Relaxed structures from a DFT study of Zn at the Σ7 (111) twist grain boundary in fcc Cu

They can include metastable forms and reference structures, such as a clean host or a free molecule. Learned potentials proposed many of the starting structures, and made any amorphous part.

A periodic cell (Cu272Zn), relaxed in r2SCAN with the first 42 atoms held:
273
Lattice="10.0342 5.7932 0 -10.0342 5.7932 0 0.9193 1.8469 27.0566" pbc="T T T"
Cu -2.649 2.04 0.041
Cu -4.966 2.892 0.038
Cu 1.723 2.892 0.038
Cu -0.711 3.716 0.015
Cu 5.978 3.716 0.015
Cu -7.898 6.226 0.034
Cu -1.209 6.226 0.034
Cu 5.481 6.226 0.034
Cu -5.994 7.833 0.041
Cu 0.696 7.833 0.041
Cu -1.621 8.685 0.038
Cu 2.634 9.509 0.015
Cu -0.296 1.278 0.087
Cu -3.052 4.601 0.088
Cu 3.637 4.601 0.088
Cu -5.489 5.315 0.107
Cu 1.201 5.315 0.107
Cu 7.89 5.315 0.107
Cu -3.64 7.071 0.087
Cu 3.049 7.071 0.087
Cu 0.293 10.394 0.088
Cu 1.228 2.668 24.914
Cu -2.705 5.989 24.91
Cu 3.984 5.988 24.91
Cu -4.551 7.746 24.891
Cu 2.138 7.746 24.891
Cu 8.828 7.746 24.891
Cu -2.117 8.461 24.914
Cu 4.572 8.461 24.914
Cu 0.64 11.782 24.91
Cu 3.565 3.552 24.982
Cu -0.69 4.374 24.962
Cu -5.063 5.232 24.956
Cu 1.626 5.232 24.956
Cu -6.964 6.836 24.963
Cu -0.274 6.836 24.963
Cu 6.415 6.836 24.963
Cu 0.22 9.345 24.982
Cu 6.91 9.345 24.982
Cu -4.034 10.167 24.962
Cu 2.655 10.167 24.962
Cu -1.718 11.024 24.956
Cu 2.634 1.784 2.12
Cu 0.252 2.63 2.112
Cu -2.137 3.433 2.109
Cu 4.552 3.433 2.109
Cu -4.52 4.264 2.134
Cu 2.169 4.263 2.135
Cu -6.939 5.096 2.115
Cu -0.249 5.095 2.115
Cu 6.44 5.095 2.115
Cu -9.314 5.941 2.13
Cu -2.625 5.94 2.13
Cu 4.065 5.94 2.131
Cu -5.021 6.748 2.133
Cu 1.669 6.748 2.133
Cu 8.358 6.748 2.133
Cu -0.711 7.578 2.119
Cu 5.978 7.578 2.119
Cu -3.093 8.423 2.111
Cu 3.596 8.423 2.111
Cu 1.208 9.227 2.108
Cu -1.176 10.057 2.134
Cu 1.201 1.512 4.184
Cu -1.185 2.335 4.181
Cu -3.573 3.158 4.184
Cu 3.117 3.158 4.186
Cu -5.966 3.993 4.183
Cu 0.723 3.992 4.184
Cu -1.669 4.816 4.18
Cu 5.02 4.816 4.18
Cu -4.054 5.645 4.19
Cu 2.635 5.645 4.191
Cu 9.324 5.646 4.19
Cu -6.447 6.47 4.186
Cu 0.242 6.47 4.185
Cu 6.931 6.47 4.185
Cu -2.144 7.305 4.182
Cu 4.546 7.305 4.183
Cu -4.53 8.128 4.181
Cu 2.159 8.129 4.18
Cu -0.228 8.952 4.183
Cu -2.622 9.786 4.182
Cu 1.675 10.61 4.18
Cu -0.233 1.229 6.247
Cu 1.677 2.882 6.248
Cu -0.713 3.711 6.245
Cu -3.101 4.535 6.245
Cu 3.588 4.535 6.248
Cu -5.488 5.365 6.249
Cu 1.201 5.365 6.25
Cu 7.89 5.365 6.248
Cu -7.879 6.193 6.245
Cu -1.19 6.192 6.243
Cu 5.499 6.193 6.243
Cu -3.578 7.022 6.246
Cu 3.111 7.022 6.246
Cu -5.966 7.847 6.249
Cu 0.723 7.847 6.247
Cu 7.412 7.846 6.247
Cu -1.667 8.676 6.244
Cu 5.022 8.676 6.246
Cu -4.057 9.504 6.245
Cu 2.633 9.505 6.244
Cu 0.244 10.329 6.246
Cu 0.238 2.606 8.311
Cu -2.149 3.427 8.312
Cu 4.541 3.43 8.314
Cu -4.535 4.253 8.31
Cu 2.153 4.253 8.312
Cu -6.92 5.089 8.308
Cu -0.233 5.088 8.308
Cu 6.455 5.089 8.306
Cu -2.625 5.91 8.3
Cu 4.064 5.914 8.303
Cu -5.008 6.742 8.314
Cu 1.679 6.743 8.313
Cu 8.369 6.741 8.313
Cu -7.401 7.566 8.312
Cu -0.713 7.566 8.308
Cu 5.976 7.566 8.309
Cu -3.106 8.399 8.308
Cu 3.584 8.401 8.308
Cu 1.199 9.224 8.309
Cu -1.191 10.046 8.309
Cu 0.721 11.706 8.304
Cu 1.187 1.502 10.36
Cu -1.198 2.33 10.386
Cu -3.588 3.134 10.383
Cu 3.102 3.136 10.385
Cu 0.719 3.981 10.376
Cu -1.661 4.805 10.359
Cu 5.026 4.812 10.36
Cu -4.055 5.615 10.365
Cu 2.633 5.619 10.364
Cu -6.429 6.464 10.379
Cu 0.26 6.462 10.377
Cu 6.945 6.465 10.377
Cu -2.161 7.286 10.352
Cu 4.529 7.296 10.358
Cu -4.543 8.124 10.388
Cu 2.15 8.125 10.385
Cu -0.234 8.932 10.375
Cu -2.629 9.779 10.368
Cu 4.066 9.774 10.374
Cu 1.689 10.604 10.361
Cu -0.709 11.413 10.365
Cu -3.043 4.485 12.411
Cu 3.642 4.489 12.41
Cu -7.875 6.246 12.387
Cu -1.185 6.223 12.383
Cu 5.499 6.245 12.386
Cu -3.638 6.943 12.415
Cu 3.067 6.954 12.406
Cu 9.754 6.96 12.407
Cu 0.318 10.293 12.413
Cu 1.628 2.874 12.458
Cu -0.688 3.719 12.454
Cu -5.478 5.329 12.463
Cu 1.219 5.332 12.464
Cu 7.901 5.348 12.463
Cu -5.973 7.846 12.482
Cu 0.729 7.841 12.484
Cu 7.407 7.847 12.481
Zn -1.717 8.665 12.468
Cu 4.973 8.666 12.457
Cu -4.047 9.527 12.455
Cu 2.658 9.513 12.455
Cu 0.268 1.639 14.646
Cu 2.63 2.392 14.6
Cu -1.743 3.253 14.59
Cu 0.69 4.073 14.571
Cu -3.66 4.958 14.636
Cu 3.03 4.956 14.637
Cu -5.505 6.58 14.59
Cu 1.187 6.577 14.594
Cu 7.876 6.583 14.594
Cu 3.614 7.433 14.644
Cu -0.708 8.182 14.624
Cu 5.977 8.187 14.599
Cu -5.09 9.044 14.592
Cu 1.605 9.043 14.593
Cu -2.659 9.873 14.584
Cu 4.037 9.866 14.572
Cu -0.314 10.749 14.641
Cu -1.23 5.675 14.667
Cu 5.459 5.676 14.664
Cu -3.081 7.431 14.658
Cu 2.114 11.466 14.663
Cu -0.27 2.997 16.669
Cu 2.121 3.799 16.665
Cu -2.188 4.629 16.694
Cu 4.504 4.628 16.693
Cu -6.46 5.461 16.673
Cu 0.231 5.462 16.675
Cu 6.92 5.465 16.678
Cu -4.084 6.303 16.69
Cu 2.61 6.304 16.687
Cu 9.297 6.306 16.688
Cu -8.377 7.114 16.691
Cu -1.688 7.114 16.7
Cu 5.003 7.115 16.692
Cu -5.995 7.943 16.678
Cu 0.699 7.942 16.686
Cu 7.384 7.946 16.679
Cu -3.614 8.79 16.675
Cu 3.077 8.789 16.671
Cu -1.225 9.594 16.674
Cu 5.465 9.593 16.666
Cu 1.157 10.421 16.694
Cu 1.17 2.71 18.74
Cu -3.133 3.533 18.748
Cu 3.558 3.532 18.747
Cu -0.738 4.365 18.744
Cu 5.952 4.366 18.746
Cu -5.036 5.19 18.743
Cu 1.655 5.191 18.742
Cu -6.949 6.843 18.746
Cu 6.431 6.846 18.748
Cu -4.562 7.678 18.744
Cu 2.13 7.678 18.745
Cu 8.817 7.679 18.743
Cu -2.175 8.503 18.746
Cu 4.516 8.503 18.741
Cu 2.606 10.158 18.744
Cu -1.69 10.985 18.745
Cu -2.651 6.018 18.753
Cu 4.041 6.018 18.751
Cu -0.258 6.844 18.75
Cu 0.213 9.325 18.75
Cu 0.695 11.811 18.75
Cu -1.697 3.261 20.811
Cu 0.698 4.094 20.807
Cu -3.605 4.916 20.815
Cu 3.085 4.916 20.814
Cu -1.218 5.74 20.813
Cu 5.472 5.741 20.813
Cu -5.521 6.575 20.808
Cu 1.17 6.575 20.809
Cu 7.859 6.576 20.809
Cu -3.13 7.401 20.807
Cu 3.561 7.401 20.806
Cu 10.25 7.401 20.804
Cu -7.434 8.228 20.812
Cu -0.744 8.228 20.816
Cu 5.945 8.229 20.814
Cu -5.041 9.054 20.812
Cu 1.649 9.053 20.812
Cu -2.647 9.887 20.81
Cu 4.042 9.886 20.808
Cu -0.259 10.71 20.816
Cu 2.127 11.534 20.812
Cu -0.247 2.997 22.861
Cu 2.135 3.827 22.888
Cu -2.165 4.63 22.886
Cu 4.525 4.63 22.886
Cu 0.217 5.475 22.876
Cu 6.907 5.476 22.877
Cu -4.092 6.305 22.864
Cu 2.598 6.305 22.863
Cu -8.386 7.114 22.867
Cu -1.697 7.113 22.869
Cu 4.993 7.114 22.868
Cu -6.01 7.958 22.881
Cu 0.68 7.958 22.882
Cu 7.369 7.958 22.881
Cu -3.592 8.791 22.862
Cu 3.098 8.79 22.862
Cu -1.209 9.62 22.889
Cu 5.48 9.62 22.888
Cu 1.18 10.423 22.886
Cu 3.561 11.269 22.876
Cu -0.747 12.099 22.864

A periodic cell (Cu272Zn), relaxed in r2SCAN with the first 42 atoms held:
273
Lattice="10.0342 5.7932 0 -10.0342 5.7932 0 0.9193 1.8469 27.0566" pbc="T T T"
Cu -2.649 2.04 0.041
Cu -4.966 2.892 0.038
Cu 1.723 2.892 0.038
Cu -0.711 3.716 0.015
Cu 5.978 3.716 0.015
Cu -7.898 6.226 0.034
Cu -1.209 6.226 0.034
Cu 5.481 6.226 0.034
Cu -5.994 7.833 0.041
Cu 0.696 7.833 0.041
Cu -1.621 8.685 0.038
Cu 2.634 9.509 0.015
Cu -0.296 1.278 0.087
Cu -3.052 4.601 0.088
Cu 3.637 4.601 0.088
Cu -5.489 5.315 0.107
Cu 1.201 5.315 0.107
Cu 7.89 5.315 0.107
Cu -3.64 7.071 0.087
Cu 3.049 7.071 0.087
Cu 0.293 10.394 0.088
Cu 1.228 2.668 24.914
Cu -2.705 5.989 24.91
Cu 3.984 5.988 24.91
Cu -4.551 7.746 24.891
Cu 2.138 7.746 24.891
Cu 8.828 7.746 24.891
Cu -2.117 8.461 24.914
Cu 4.572 8.461 24.914
Cu 0.64 11.782 24.91
Cu 3.565 3.552 24.982
Cu -0.69 4.374 24.962
Cu -5.063 5.232 24.956
Cu 1.626 5.232 24.956
Cu -6.964 6.836 24.963
Cu -0.274 6.836 24.963
Cu 6.415 6.836 24.963
Cu 0.22 9.345 24.982
Cu 6.91 9.345 24.982
Cu -4.034 10.167 24.962
Cu 2.655 10.167 24.962
Cu -1.718 11.024 24.956
Cu 2.633 1.784 2.12
Cu 0.251 2.63 2.112
Cu -2.138 3.433 2.108
Cu 4.551 3.433 2.109
Cu -4.521 4.263 2.135
Cu 2.169 4.263 2.135
Cu -6.939 5.096 2.115
Cu -0.25 5.095 2.115
Cu 6.44 5.095 2.115
Cu -9.315 5.941 2.13
Cu -2.625 5.94 2.13
Cu 4.064 5.941 2.13
Cu -5.021 6.748 2.133
Cu 1.668 6.748 2.133
Cu 8.358 6.748 2.133
Cu -0.711 7.578 2.119
Cu 5.978 7.577 2.12
Cu -3.094 8.423 2.111
Cu 3.596 8.423 2.111
Cu 1.207 9.227 2.108
Cu -1.176 10.057 2.134
Cu 1.2 1.512 4.184
Cu -1.187 2.335 4.181
Cu -3.574 3.158 4.184
Cu 3.115 3.159 4.185
Cu -5.968 3.992 4.183
Cu 0.722 3.992 4.183
Cu -1.67 4.815 4.18
Cu 5.019 4.816 4.18
Cu -4.056 5.645 4.19
Cu 2.634 5.645 4.19
Cu 9.323 5.645 4.19
Cu -6.448 6.47 4.186
Cu 0.241 6.469 4.184
Cu 6.93 6.47 4.185
Cu -2.145 7.305 4.183
Cu 4.544 7.305 4.183
Cu -4.532 8.128 4.181
Cu 2.158 8.129 4.18
Cu -0.229 8.952 4.183
Cu -2.623 9.785 4.182
Cu 1.674 10.609 4.18
Cu -0.235 1.228 6.247
Cu 1.676 2.882 6.247
Cu -0.714 3.711 6.246
Cu -3.102 4.535 6.246
Cu 3.587 4.535 6.247
Cu -5.49 5.365 6.249
Cu 1.199 5.365 6.249
Cu 7.888 5.365 6.248
Cu -7.881 6.193 6.245
Cu -1.192 6.191 6.242
Cu 5.497 6.193 6.243
Cu -3.58 7.022 6.246
Cu 3.11 7.022 6.246
Cu -5.968 7.846 6.249
Cu 0.722 7.846 6.246
Cu 7.411 7.846 6.248
Cu -1.669 8.675 6.244
Cu 5.021 8.675 6.246
Cu -4.059 9.504 6.245
Cu 2.631 9.504 6.245
Cu 0.242 10.329 6.246
Cu 0.236 2.605 8.309
Cu -2.151 3.427 8.312
Cu 4.538 3.429 8.313
Cu -4.537 4.252 8.31
Cu 2.152 4.252 8.311
Cu -6.923 5.088 8.308
Cu -0.234 5.087 8.308
Cu 6.454 5.088 8.306
Cu -2.626 5.911 8.302
Cu 4.063 5.912 8.304
Cu -5.012 6.741 8.314
Cu 1.678 6.742 8.312
Cu 8.367 6.741 8.313
Cu -7.404 7.565 8.312
Cu -0.715 7.564 8.305
Cu 5.975 7.565 8.31
Cu -3.109 8.399 8.307
Cu 3.582 8.399 8.308
Cu 1.194 9.222 8.31
Cu -1.193 10.046 8.308
Cu 0.718 11.705 8.303
Cu 1.183 1.499 10.36
Cu -1.2 2.329 10.387
Cu -3.589 3.135 10.384
Cu 3.1 3.135 10.384
Cu 0.718 3.979 10.375
Cu -1.662 4.806 10.359
Cu 5.026 4.81 10.362
Cu -4.056 5.616 10.364
Cu 2.632 5.618 10.364
Cu -6.432 6.462 10.38
Cu 0.257 6.462 10.374
Cu 6.945 6.463 10.377
Cu -2.161 7.292 10.352
Cu 4.529 7.295 10.36
Cu -4.544 8.124 10.385
Cu 2.148 8.125 10.382
Cu -0.243 8.928 10.376
Cu -2.629 9.776 10.368
Cu 4.064 9.774 10.374
Cu 1.683 10.602 10.359
Cu -0.713 11.409 10.363
Cu -3.04 4.487 12.413
Cu 3.645 4.486 12.411
Cu -7.882 6.238 12.386
Cu -1.19 6.236 12.378
Cu 5.499 6.241 12.388
Cu -3.628 6.954 12.405
Cu 3.065 6.955 12.407
Cu 9.75 6.954 12.408
Cu -1.726 8.666 12.433
Cu 0.3 10.28 12.406
Cu 1.627 2.87 12.456
Cu -0.689 3.721 12.455
Cu -5.472 5.333 12.462
Cu 1.218 5.33 12.459
Cu 7.903 5.334 12.458
Cu -5.973 7.841 12.481
Cu 0.726 7.84 12.467
Cu 7.406 7.843 12.479
Cu 4.973 8.666 12.457
Cu -4.038 9.515 12.451
Cu 2.657 9.517 12.45
Cu 0.271 1.643 14.644
Cu 2.632 2.393 14.598
Cu -1.744 3.241 14.589
Cu 0.695 4.071 14.569
Cu -3.662 4.952 14.639
Cu 3.035 4.951 14.639
Cu -5.507 6.577 14.591
Cu 1.2 6.571 14.588
Cu 7.871 6.578 14.59
Cu -3.092 7.427 14.648
Cu 3.616 7.432 14.646
Zn -0.714 8.183 14.587
Cu 5.975 8.184 14.6
Cu -5.089 9.044 14.588
Cu 1.617 9.047 14.591
Cu -2.662 9.874 14.568
Cu 4.039 9.866 14.571
Cu -0.309 10.768 14.635
Cu -1.235 5.653 14.658
Cu 5.455 5.676 14.666
Cu 2.119 11.47 14.665
Cu -0.27 2.997 16.669
Cu 2.121 3.799 16.666
Cu -2.19 4.625 16.694
Cu 4.504 4.627 16.694
Cu -6.46 5.459 16.674
Cu 0.23 5.46 16.672
Cu 6.919 5.463 16.675
Cu -4.084 6.301 16.689
Cu 2.611 6.303 16.688
Cu 9.296 6.309 16.688
Cu -8.377 7.116 16.691
Cu -1.693 7.107 16.7
Cu 5.003 7.114 16.694
Cu -5.994 7.942 16.677
Cu 0.701 7.942 16.686
Cu 7.383 7.944 16.679
Cu -3.615 8.79 16.671
Cu 3.078 8.788 16.672
Cu -1.225 9.602 16.675
Cu 5.464 9.59 16.668
Cu 1.158 10.424 16.694
Cu 1.17 2.71 18.74
Cu -3.133 3.532 18.749
Cu 3.558 3.531 18.746
Cu -0.739 4.366 18.744
Cu 5.953 4.365 18.745
Cu -5.037 5.189 18.743
Cu 1.655 5.191 18.742
Cu -6.949 6.843 18.746
Cu -0.259 6.844 18.749
Cu 6.431 6.844 18.748
Cu -4.561 7.678 18.743
Cu 2.13 7.677 18.746
Cu 8.817 7.68 18.744
Cu -2.174 8.503 18.743
Cu 4.515 8.502 18.743
Cu 0.213 9.325 18.75
Cu 2.606 10.157 18.745
Cu -1.69 10.987 18.746
Cu -2.652 6.016 18.755
Cu 4.041 6.017 18.752
Cu 0.694 11.812 18.75
Cu -1.697 3.261 20.812
Cu 0.698 4.093 20.807
Cu -3.606 4.916 20.816
Cu 3.085 4.915 20.814
Cu -1.218 5.74 20.813
Cu 5.472 5.74 20.813
Cu -5.521 6.575 20.808
Cu 1.169 6.574 20.809
Cu 7.859 6.576 20.81
Cu -3.129 7.401 20.806
Cu 3.561 7.399 20.806
Cu 10.249 7.401 20.805
Cu -7.434 8.228 20.812
Cu -0.744 8.228 20.816
Cu 5.945 8.228 20.814
Cu -5.041 9.053 20.811
Cu 1.648 9.053 20.812
Cu -2.646 9.887 20.809
Cu 4.042 9.886 20.809
Cu -0.259 10.709 20.815
Cu 2.127 11.533 20.812
Cu -0.247 2.997 22.862
Cu 2.135 3.827 22.888
Cu -2.165 4.63 22.886
Cu 4.525 4.63 22.886
Cu 0.217 5.475 22.877
Cu 6.907 5.476 22.877
Cu -4.092 6.305 22.864
Cu 2.598 6.305 22.864
Cu -8.386 7.114 22.867
Cu -1.697 7.114 22.869
Cu 4.993 7.114 22.868
Cu -6.01 7.958 22.881
Cu 0.68 7.957 22.882
Cu 7.369 7.958 22.882
Cu -3.592 8.791 22.862
Cu 3.098 8.79 22.862
Cu -1.209 9.62 22.889
Cu 5.48 9.62 22.889
Cu 1.18 10.423 22.886
Cu 3.561 11.269 22.876
Cu -0.747 12.098 22.863

A periodic cell (Cu272Zn), relaxed in r2SCAN with the first 42 atoms held:
273
Lattice="10.0342 5.7932 0 -10.0342 5.7932 0 0.9193 1.8469 27.0566" pbc="T T T"
Cu -2.649 2.04 0.041
Cu -4.966 2.892 0.038
Cu 1.723 2.892 0.038
Cu -0.711 3.716 0.015
Cu 5.978 3.716 0.015
Cu -7.898 6.226 0.034
Cu -1.209 6.226 0.034
Cu 5.481 6.226 0.034
Cu -5.994 7.833 0.041
Cu 0.696 7.833 0.041
Cu -1.621 8.685 0.038
Cu 2.634 9.509 0.015
Cu -0.296 1.278 0.087
Cu -3.052 4.601 0.088
Cu 3.637 4.601 0.088
Cu -5.489 5.315 0.107
Cu 1.201 5.315 0.107
Cu 7.89 5.315 0.107
Cu -3.64 7.071 0.087
Cu 3.049 7.071 0.087
Cu 0.293 10.394 0.088
Cu 1.228 2.668 24.914
Cu -2.705 5.989 24.91
Cu 3.984 5.988 24.91
Cu -4.551 7.746 24.891
Cu 2.138 7.746 24.891
Cu 8.828 7.746 24.891
Cu -2.117 8.461 24.914
Cu 4.572 8.461 24.914
Cu 0.64 11.782 24.91
Cu 3.565 3.552 24.982
Cu -0.69 4.374 24.962
Cu -5.063 5.232 24.956
Cu 1.626 5.232 24.956
Cu -6.964 6.836 24.963
Cu -0.274 6.836 24.963
Cu 6.415 6.836 24.963
Cu 0.22 9.345 24.982
Cu 6.91 9.345 24.982
Cu -4.034 10.167 24.962
Cu 2.655 10.167 24.962
Cu -1.718 11.024 24.956
Cu 2.634 1.784 2.12
Cu 0.252 2.629 2.111
Cu -2.137 3.433 2.108
Cu 4.553 3.433 2.109
Cu -4.52 4.264 2.134
Cu 2.17 4.263 2.135
Cu -6.938 5.095 2.115
Cu -0.249 5.095 2.115
Cu 6.44 5.095 2.115
Cu -9.314 5.94 2.13
Cu -2.625 5.94 2.131
Cu 4.065 5.94 2.13
Cu -5.02 6.748 2.134
Cu 1.669 6.748 2.132
Cu 8.359 6.748 2.133
Cu -0.711 7.577 2.12
Cu 5.979 7.578 2.12
Cu -3.093 8.423 2.112
Cu 3.597 8.423 2.111
Cu 1.207 9.226 2.108
Cu -1.176 10.056 2.135
Cu 1.202 1.511 4.183
Cu -1.185 2.335 4.181
Cu -3.571 3.159 4.183
Cu 3.117 3.158 4.185
Cu -5.966 3.993 4.182
Cu 0.724 3.991 4.182
Cu -1.668 4.815 4.18
Cu 5.02 4.815 4.181
Cu -4.054 5.645 4.191
Cu 2.635 5.644 4.19
Cu 9.324 5.645 4.189
Cu -6.447 6.47 4.186
Cu 0.243 6.469 4.185
Cu 6.932 6.47 4.185
Cu -2.143 7.305 4.184
Cu 4.546 7.305 4.182
Cu -4.53 8.128 4.183
Cu 2.16 8.128 4.179
Cu -0.228 8.951 4.184
Cu -2.622 9.785 4.184
Cu 1.676 10.609 4.179
Cu -0.233 1.228 6.246
Cu 1.679 2.88 6.247
Cu -0.711 3.71 6.244
Cu -3.099 4.536 6.247
Cu 3.589 4.534 6.248
Cu 1.201 5.361 6.246
Cu 7.889 5.365 6.25
Cu -7.879 6.191 6.245
Cu -1.188 6.192 6.245
Cu 5.5 6.193 6.245
Cu -3.577 7.022 6.249
Cu 3.113 7.021 6.244
Cu 0.724 7.845 6.245
Cu 7.414 7.846 6.247
Cu -1.667 8.675 6.248
Cu 5.026 8.676 6.243
Cu -4.057 9.504 6.248
Cu 2.633 9.504 6.243
Cu 0.242 10.33 6.244
Cu -5.488 5.365 6.25
Cu -5.966 7.845 6.25
Cu 0.238 2.603 8.308
Cu -2.146 3.428 8.312
Cu 4.541 3.427 8.316
Cu 2.154 4.248 8.311
Cu -4.531 4.252 8.311
Cu -6.919 5.088 8.309
Cu -0.232 5.084 8.308
Cu 6.457 5.087 8.311
Cu -2.623 5.912 8.305
Cu 4.067 5.909 8.304
Cu -5.008 6.74 8.316
Cu 1.678 6.733 8.304
Cu 8.369 6.742 8.312
Cu -7.401 7.563 8.312
Cu -0.713 7.564 8.311
Cu 5.981 7.565 8.309
Cu -3.106 8.399 8.312
Cu 3.592 8.399 8.3
Cu 1.192 9.227 8.304
Cu -1.192 10.047 8.311
Cu 0.719 11.707 8.303
Cu 1.185 1.504 10.361
Cu -1.197 2.329 10.386
Cu -3.584 3.133 10.384
Cu 3.104 3.129 10.387
Cu 0.719 3.977 10.375
Cu -1.663 4.804 10.362
Cu 5.031 4.805 10.365
Cu -4.051 5.618 10.367
Cu 2.638 5.601 10.369
Cu -6.428 6.463 10.382
Cu 0.249 6.452 10.381
Cu 6.953 6.46 10.379
Cu -2.161 7.293 10.363
Cu 4.545 7.287 10.361
Cu -4.541 8.122 10.39
Zn 2.15 8.122 10.396
Cu -0.255 8.932 10.386
Cu -2.627 9.773 10.378
Cu 4.076 9.781 10.378
Cu 1.684 10.616 10.364
Cu -0.711 11.411 10.364
Cu -3.042 4.482 12.413
Cu 3.653 4.479 12.417
Cu -7.876 6.246 12.391
Cu -1.194 6.237 12.389
Cu 5.508 6.234 12.389
Cu 3.073 6.938 12.427
Cu -3.625 6.952 12.411
Cu 9.755 6.954 12.407
Cu 0.304 10.28 12.415
Cu 1.628 2.874 12.459
Cu -0.689 3.72 12.454
Cu -5.468 5.334 12.467
Cu 1.217 5.33 12.467
Cu 7.912 5.33 12.464
Cu -5.968 7.842 12.484
Cu 0.711 7.839 12.498
Cu 7.409 7.84 12.48
Cu -1.718 8.663 12.462
Cu 4.972 8.663 12.461
Cu -4.03 9.511 12.458
Cu 2.66 9.527 12.474
Cu 0.268 1.641 14.645
Cu 2.631 2.393 14.6
Cu -1.744 3.253 14.59
Cu 0.69 4.073 14.573
Cu -3.658 4.959 14.638
Cu 3.028 4.96 14.639
Cu -5.505 6.581 14.594
Cu 1.185 6.579 14.598
Cu 7.874 6.58 14.591
Cu -3.077 7.436 14.647
Cu -0.715 8.188 14.607
Cu 5.977 8.187 14.601
Cu -5.089 9.047 14.592
Cu 1.6 9.044 14.6
Cu -2.655 9.869 14.574
Cu 4.039 9.869 14.579
Cu -0.316 10.751 14.639
Cu -1.229 5.676 14.668
Cu 5.456 5.678 14.668
Cu 3.612 7.44 14.656
Cu 2.115 11.467 14.667
Cu -0.27 2.996 16.67
Cu 2.12 3.8 16.666
Cu -2.188 4.628 16.694
Cu 4.501 4.629 16.695
Cu -6.46 5.462 16.676
Cu 0.23 5.461 16.676
Cu 6.919 5.462 16.675
Cu -4.082 6.305 16.688
Cu 2.608 6.305 16.691
Cu 9.297 6.306 16.687
Cu -8.378 7.116 16.692
Cu -1.688 7.114 16.695
Cu 5.002 7.116 16.696
Cu -5.995 7.944 16.679
Cu 0.694 7.943 16.684
Cu 7.384 7.944 16.679
Cu -3.615 8.79 16.671
Cu 3.074 8.792 16.677
Cu -1.225 9.594 16.669
Cu 5.466 9.593 16.668
Cu 1.156 10.422 16.696
Cu 1.17 2.711 18.741
Cu -3.132 3.532 18.748
Cu 3.557 3.533 18.748
Cu -0.738 4.366 18.745
Cu 5.951 4.366 18.745
Cu -5.035 5.191 18.743
Cu 1.655 5.191 18.743
Cu -6.949 6.845 18.747
Cu -0.259 6.844 18.75
Cu 6.431 6.845 18.748
Cu -4.562 7.679 18.744
Cu 2.128 7.679 18.746
Cu 8.818 7.679 18.743
Cu -2.175 8.503 18.742
Cu 4.515 8.504 18.744
Cu 0.212 9.326 18.75
Cu 2.606 10.16 18.747
Cu -1.69 10.985 18.743
Cu -2.65 6.018 18.752
Cu 4.04 6.019 18.752
Cu 0.695 11.812 18.751
Cu -1.697 3.261 20.811
Cu 0.697 4.094 20.808
Cu -3.605 4.916 20.815
Cu 3.085 4.917 20.815
Cu -1.218 5.741 20.813
Cu 5.472 5.741 20.813
Cu -5.521 6.575 20.809
Cu 1.169 6.575 20.809
Cu 7.859 6.576 20.808
Cu -3.129 7.401 20.805
Cu 3.56 7.401 20.806
Cu 10.25 7.401 20.805
Cu -7.434 8.229 20.813
Cu -0.744 8.229 20.814
Cu 5.945 8.229 20.814
Cu -5.041 9.054 20.811
Cu 1.648 9.054 20.813
Cu -2.647 9.887 20.808
Cu 4.042 9.887 20.809
Cu -0.26 10.71 20.815
Cu 2.127 11.535 20.813
Cu -0.247 2.998 22.862
Cu 2.135 3.827 22.888
Cu -2.165 4.63 22.886
Cu 4.525 4.631 22.886
Cu 0.216 5.476 22.877
Cu 6.907 5.476 22.876
Cu -4.092 6.305 22.863
Cu 2.598 6.305 22.864
Cu -8.386 7.114 22.868
Cu -1.697 7.114 22.868
Cu 4.993 7.114 22.868
Cu -6.01 7.958 22.881
Cu 0.68 7.958 22.882
Cu 7.369 7.958 22.881
Cu -3.592 8.791 22.861
Cu 3.098 8.79 22.862
Cu -1.21 9.62 22.888
Cu 5.48 9.62 22.889
Cu 1.18 10.424 22.886
Cu 3.561 11.269 22.877
Cu -0.747 12.099 22.863
